With the study of adsorption in BEEF-vdW (on RPBE's structures), we obtain for the (100) face of Mg2Pb (magnesium plumbide) in Pnma (slab: large) a spread of the adsorption energy of H over BEEF-vdW's ensemble of 0.13 eV.

Calculations on the (130) face of Ti4SiN2 in Cmcm with the study of adsorption in BEEF-vdW (on RPBE's structures) yield a spread of the adsorption energy of H over BEEF-vdW's ensemble of 0.09 eV.

With the study of adsorption in BEEF-vdW (on RPBE's structures), we obtain for the (201) face of Zr3Sn4Sb2 in C2 a spread of the adsorption energy of H over BEEF-vdW's ensemble of 0.10 eV.

With the study of adsorption in BEEF-vdW (on RPBE's structures), we obtain for the (111) face of Nb3Co2Si in Fd-3m (slab: large) a spread of the adsorption energy of H over BEEF-vdW's ensemble of 0.08 eV.

Calculations on the (0001) surface of IrCu2 in P-3m1 (slab: large) with the study of adsorption in BEEF-vdW (on RPBE's structures) yield a spread of the adsorption energy of H over BEEF-vdW's ensemble of 0.09 eV, a spread of the adsorption energy of CO over BEEF-vdW's ensemble of 0.11 eV and a spread of the adsorption energy of H less that of CO over BEEF-vdW's ensemble of 0.11 eV.

With the study of adsorption in BEEF-vdW (on RPBE's structures), we obtain for the (001) face of Mn4Fe3Al in Pmmm (slab: large) a spread of the adsorption energy of H over BEEF-vdW's ensemble of 0.09 eV, a spread of the adsorption energy of S over BEEF-vdW's ensemble of 0.16 eV and a spread of the adsorption energy of H less that of S over BEEF-vdW's ensemble of 0.13 eV.

Calculations on the (001) face of Zr2WSi2 in P4/mbm (slab: large) with the study of adsorption in BEEF-vdW (on RPBE's structures) yield a spread of the adsorption energy of H over BEEF-vdW's ensemble of 0.10 eV.

With the study of adsorption in BEEF-vdW (on RPBE's structures), we obtain for the (110) face of B2 cobalt aluminide a spread of the adsorption energy of H over BEEF-vdW's ensemble of 0.08 eV, a spread of the adsorption energy of CO over BEEF-vdW's ensemble of 0.14 eV and a spread of the adsorption energy of H less that of CO over BEEF-vdW's ensemble of 0.09 eV.

With the study of adsorption in BEEF-vdW (on RPBE's structures), we obtain for the (0001) face of Mo2Ga2C in P6_3/mmc a spread of the adsorption energy of H over BEEF-vdW's ensemble of 0.10 eV, a spread of the adsorption energy of N over BEEF-vdW's ensemble of 0.27 eV and a spread of the adsorption energy of H less that of N over BEEF-vdW's ensemble of 0.19 eV.

With the study of adsorption in BEEF-vdW (on RPBE's structures), we obtain for the (001) face of Nb3Te2 in I4/mmm (slab: large) a spread of the adsorption energy of H over BEEF-vdW's ensemble of 0.13 eV.

With the study of adsorption in BEEF-vdW (on RPBE's structures), we obtain for the (100) face of FeSi-type cobalt monosilicide a spread of the adsorption energy of H over BEEF-vdW's ensemble of 0.09 eV, a spread of the adsorption energy of CO over BEEF-vdW's ensemble of 0.13 eV and a spread of the adsorption energy of H less that of CO over BEEF-vdW's ensemble of 0.07 eV.

With the study of adsorption in BEEF-vdW (on RPBE's structures), we obtain for the (101) face of PrMgRh in Pnma (slab: large) a spread of the adsorption energy of H over BEEF-vdW's ensemble of 0.07 eV.

With the study of adsorption in BEEF-vdW (on RPBE's structures), we obtain for the (001) surface of Ti2VIn in P4/mmm a spread of the adsorption energy of H over BEEF-vdW's ensemble of 0.07 eV.

With the study of adsorption in BEEF-vdW (on RPBE's structures), we obtain for the (11-20) face of Hf6NiSb2 in P-62m a spread of the adsorption energy of H over BEEF-vdW's ensemble of 0.05 eV, a spread of the adsorption energy of Cl over BEEF-vdW's ensemble of 0.14 eV and a spread of the adsorption energy of H less that of Cl over BEEF-vdW's ensemble of 0.10 eV.

Calculations on the (110) surface of PdTl2 in I4/mcm (slab: large) with the study of adsorption in BEEF-vdW (on RPBE's structures) yield a spread of the adsorption energy of H over BEEF-vdW's ensemble of 0.11 eV, a spread of the adsorption energy of S over BEEF-vdW's ensemble of 0.16 eV and a spread of the adsorption energy of H less that of S over BEEF-vdW's ensemble of 0.11 eV.

With the study of adsorption in BEEF-vdW (on RPBE's structures), we obtain for the (130) face of Hf3AlO in Cmcm (slab: large) a spread of the adsorption energy of H over BEEF-vdW's ensemble of 0.08 eV.

Calculations on the (10-11) face of Pd3Ge4 in R-3m (slab: large) with the study of adsorption in BEEF-vdW (on RPBE's structures) yield a spread of the adsorption energy of H over BEEF-vdW's ensemble of 0.19 eV, a spread of the adsorption energy of CO over BEEF-vdW's ensemble of 0.14 eV and a spread of the adsorption energy of H less that of CO over BEEF-vdW's ensemble of 0.15 eV.

Calculations on the (121) face of Fe4Pt in I4/m (slab: large) with the study of adsorption in BEEF-vdW (on RPBE's structures) yield a spread of the adsorption energy of H over BEEF-vdW's ensemble of 0.07 eV, a spread of the adsorption energy of N over BEEF-vdW's ensemble of 0.28 eV and a spread of the adsorption energy of H less that of N over BEEF-vdW's ensemble of 0.23 eV.

Calculations on the (001) face of BaNi2Ge2 in I4/mmm with the study of adsorption in BEEF-vdW (on RPBE's structures) yield a spread of the adsorption energy of H over BEEF-vdW's ensemble of 0.07 eV, a spread of the adsorption energy of S over BEEF-vdW's ensemble of 0.15 eV and a spread of the adsorption energy of H less that of S over BEEF-vdW's ensemble of 0.15 eV.

With the study of adsorption in BEEF-vdW (on RPBE's structures), we obtain for the (112) face of Pt8Te in I4/mmm a spread of the adsorption energy of H over BEEF-vdW's ensemble of 0.07 eV, a spread of the adsorption energy of S over BEEF-vdW's ensemble of 0.29 eV and a spread of the adsorption energy of H less that of S over BEEF-vdW's ensemble of 0.28 eV.

Calculations on the (0001) face of V5Al2C3 in R-3m with the study of adsorption in BEEF-vdW (on RPBE's structures) yield a spread of the adsorption energy of H over BEEF-vdW's ensemble of 0.10 eV, a spread of the adsorption energy of OH over BEEF-vdW's ensemble of 0.31 eV and a spread of the adsorption energy of H less that of OH over BEEF-vdW's ensemble of 0.24 eV.

Calculations on the (111) face of Sc2PtSi3 in Fmmm with the study of adsorption in BEEF-vdW (on RPBE's structures) yield a spread of the adsorption energy of H over BEEF-vdW's ensemble of 0.07 eV, a spread of the adsorption energy of CH3 over BEEF-vdW's ensemble of 0.16 eV and a spread of the adsorption energy of H less that of CH3 over BEEF-vdW's ensemble of 0.12 eV.

With the study of adsorption in BEEF-vdW (on RPBE's structures), we obtain for the (010) face of monoclinic Nb6C5 a spread of the adsorption energy of H over BEEF-vdW's ensemble of 0.07 eV, a spread of the adsorption energy of OH over BEEF-vdW's ensemble of 0.27 eV and a spread of the adsorption energy of H less that of OH over BEEF-vdW's ensemble of 0.23 eV.

With the study of adsorption in BEEF-vdW (on RPBE's structures), we obtain for the (10-11) face of LiPd in P-6m2 a spread of the adsorption energy of H over BEEF-vdW's ensemble of 0.09 eV, a spread of the adsorption energy of S over BEEF-vdW's ensemble of 0.17 eV and a spread of the adsorption energy of H less that of S over BEEF-vdW's ensemble of 0.14 eV.

With the study of adsorption in BEEF-vdW (on RPBE's structures), we obtain for the (100) face of ullmannite-type PdSbTe a spread of the adsorption energy of H over BEEF-vdW's ensemble of 0.12 eV, a spread of the adsorption energy of S over BEEF-vdW's ensemble of 0.12 eV and a spread of the adsorption energy of H less that of S over BEEF-vdW's ensemble of 0.11 eV.

Calculations on the (31-2) face of Y4HfN5 in C2/m (slab: large) with the study of adsorption in BEEF-vdW (on RPBE's structures) yield a spread of the adsorption energy of H over BEEF-vdW's ensemble of 0.22 eV.

With the study of adsorption in BEEF-vdW (on RPBE's structures), we obtain for the (010) face of HfTa5C5 in C2/m a spread of the adsorption energy of H over BEEF-vdW's ensemble of 0.11 eV.

With the study of adsorption in BEEF-vdW (on RPBE's structures), we obtain for the (311) face of C15 HfW2 a spread of the adsorption energy of H over BEEF-vdW's ensemble of 0.09 eV.